Simulation summary

La3Sb2O (space group Pnma) by r2SCAN+rVV10 → density 6.34 g/cm^3, signed distance to the hull of all other phases (positive above) 39 meV atom⁻¹, E_coh per atom 5.58 eV per atom, DOS at EF 0.61 per eV per atom
Ba2O (space group P4/nmm) by rev-vdW-DF2 → density 4.02 g/cm^3, signed distance to the hull of all other phases (positive above) 69 meV atom⁻¹, DOS at EF 0.57 per eV per atom
GeSbS (space group P-1) by r2SCAN+rVV10 → density 4.60 g/cm^3, signed distance to the hull of all other phases (positive above) 79 meV atom⁻¹, E_coh per atom 3.43 eV per atom
HfTaC (space group Pnma) by r²SCAN → density 13.77 g/cm^3, signed distance to the hull of all other phases (positive above) 74 meV atom⁻¹, E_coh per atom 7.99 eV per atom, DOS at EF 0.46 per eV per atom
SiTe (space group P-3m1) by optB86b-vdW → density 4.64 g/cm^3, signed distance to the hull of all other phases (positive above) 81 meV atom⁻¹, DOS at EF 0.09 per eV per atom
Hg5Te4Se (space group R3m) by HSE06+D3 → density 8.16 g/cm^3, signed distance to the hull of all other phases (positive above) 10 meV atom⁻¹
Sc7In3 (space group Immm) by r²SCAN → density 4.72 g/cm^3, signed distance to the hull of all other phases (positive above) 15 meV atom⁻¹, E_coh per atom 3.96 eV per atom, DOS at EF 0.57 per eV per atom
Pb2Bi2Se5 (space group P-3m1) by r2SCAN+rVV10 → density 7.82 g/cm^3, signed distance to the hull of all other phases (positive above) 3 meV atom⁻¹, E_coh per atom 3.29 eV per atom
Ni5BeB2 (space group I4/mcm) by r²SCAN → density 7.71 g/cm^3, signed distance to the hull of all other phases (positive above) 47 meV atom⁻¹, E_coh per atom 5.22 eV per atom, DOS at EF 0.47 per eV per atom
inverse trirutile Cr2WO6 (space group P4_2/mnm) by r2SCAN+U+rVV10 → density 6.86 g/cm^3, signed distance to the hull of all other phases (positive above) -28 meV atom⁻¹; vs measured: density 6680 kg/m³, or 6.68 g/cm³
Sc5Ni2 (space group C2/c) by r²SCAN → density 4.03 g/cm^3, signed distance to the hull of all other phases (positive above) 10 meV atom⁻¹, E_coh per atom 4.48 eV per atom, DOS at EF 1.21 per eV per atom
AgZnInS3 (space group Cm) by r2SCAN+rVV10 → density 4.73 g/cm^3, signed distance to the hull of all other phases (positive above) 20 meV atom⁻¹, E_coh per atom 3.46 eV per atom
UMoC2 (space group Pnma) by r²SCAN → density 11.72 g/cm^3, signed distance to the hull of all other phases (positive above) -113 meV atom⁻¹, E_coh per atom 6.96 eV per atom, DOS at EF 0.61 per eV per atom
Ca3Cu6Ga5 (space group Immm) by r²SCAN → density 5.97 g/cm^3, signed distance to the hull of all other phases (positive above) 16 meV atom⁻¹, E_coh per atom 3.46 eV per atom, DOS at EF 0.37 per eV per atom
Ti2Cr2C3 (space group R-3m) by r²SCAN → density 5.31 g/cm^3, signed distance to the hull of all other phases (positive above) 10 meV atom⁻¹, E_coh per atom 6.15 eV per atom, DOS at EF 0.38 per eV per atom
VNiSi (space group Pnma) by r²SCAN → density 6.25 g/cm^3, signed distance to the hull of all other phases (positive above) -51 meV atom⁻¹, E_coh per atom 5.28 eV per atom, DOS at EF 0.24 per eV per atom
Sr2Ga6O11 (space group Pnnm) by r²SCAN → density 5.24 g/cm^3, signed distance to the hull of all other phases (positive above) 0 meV atom⁻¹, E_coh per atom 5.09 eV per atom
arsenopyrite-type rhodium diantimonide by optB86b-vdW → density 8.64 g/cm^3, signed distance to the hull of all other phases (positive above) -46 meV atom⁻¹, DOS at EF 0.04 per eV per atom; vs measured: density 8.89 g/cm³ (arsenopyrite, 298 K)
Ti2AlN MAX phase by r²SCAN → density 4.32 g/cm^3, signed distance to the hull of all other phases (positive above) -40 meV atom⁻¹, DOS at EF 0.46 per eV per atom; vs measured: density 4.31 g/cm³ (hexagonal H phase, 298 K, calculated from lattice parameters)
Zr2TiN (space group P6_3/mmc) by r²SCAN → density 6.03 g/cm^3, signed distance to the hull of all other phases (positive above) 157 meV atom⁻¹, E_coh per atom 6.12 eV per atom, DOS at EF 0.74 per eV per atom
La2ZnSb4 (space group P-4m2) by r²SCAN → density 6.81 g/cm^3, signed distance to the hull of all other phases (positive above) -24 meV atom⁻¹, E_coh per atom 3.73 eV per atom, DOS at EF 0.39 per eV per atom
Ti6ON (space group P-31c) by r²SCAN → density 4.84 g/cm^3, signed distance to the hull of all other phases (positive above) 17 meV atom⁻¹, E_coh per atom 5.77 eV per atom, DOS at EF 0.48 per eV per atom
ZrPd6Zn (space group P4/mmm) by r²SCAN → density 10.76 g/cm^3, signed distance to the hull of all other phases (positive above) 10 meV atom⁻¹, E_coh per atom 4.58 eV per atom, DOS at EF 0.53 per eV per atom
Ba5Zn6 (space group Cmmm) by r2SCAN+rVV10 → density 5.04 g/cm^3, signed distance to the hull of all other phases (positive above) 34 meV atom⁻¹, E_coh per atom 2.09 eV per atom, DOS at EF 0.90 per eV per atom
BT2 (BaTi2O5) (space group C2) by r2SCAN+rVV10 → density 5.15 g/cm^3, signed distance to the hull of all other phases (positive above) 6 meV atom⁻¹, E_coh per atom 6.74 eV per atom; vs measured: density 5.2 g/cm³ (monoclinic, single crystal)
Ba3ReN4 (space group Pmn2_1) by r²SCAN → density 6.00 g/cm^3, signed distance to the hull of all other phases (positive above) 100 meV atom⁻¹, E_coh per atom 4.97 eV per atom, DOS at EF 0.10 per eV per atom
HfTaC2 (space group R-3m) by r²SCAN → density 13.58 g/cm^3, signed distance to the hull of all other phases (positive above) -14 meV atom⁻¹, E_coh per atom 8.32 eV per atom, DOS at EF 0.27 per eV per atom; vs measured: Ta0.5Hf0.5C (alloy, rock salt, Fm-3m): density 13.6 g/cm³ (X-ray diffraction)
BaZn3Al2 (space group Cmcm) by r²SCAN → density 5.23 g/cm^3, signed distance to the hull of all other phases (positive above) 23 meV atom⁻¹, E_coh per atom 2.52 eV per atom, DOS at EF 0.28 per eV per atom
perovskite manganese metatitanate by r2SCAN+U → density 4.84 g/cm^3, signed distance to the hull of all other phases (positive above) 51 meV atom⁻¹; vs measured: MnTiO3 (R-3): density 4.54 g/cm³ (298 K)
SnAsS (space group P-1) by r2SCAN+rVV10 → density 4.59 g/cm^3, signed distance to the hull of all other phases (positive above) 146 meV atom⁻¹, E_coh per atom 3.40 eV per atom
Y5Ru2O12 (space group C2/m) by r²SCAN → density 5.60 g/cm^3, signed distance to the hull of all other phases (positive above) -27 meV atom⁻¹, E_coh per atom 6.55 eV per atom
Mn6Ga2C (space group P4/mmm) by r²SCAN → density 6.66 g/cm^3, signed distance to the hull of all other phases (positive above) -3 meV atom⁻¹, E_coh per atom 3.79 eV per atom, DOS at EF 0.50 per eV per atom